Computed values

Compound; Space group; Theory; Elastic constant C44 [GPa]; Poisson's ratio (Hill average); Longitudinal speed of sound in a polycrystal [km/s]; Transverse speed of sound in a polycrystal [km/s]; Elastic Debye temperature [K]
RbLiZnTe₂; I4̄m2; PET-OMAD-S (machine-learned potential); 10.55; 0.260; 2.924; 1.664; 180.0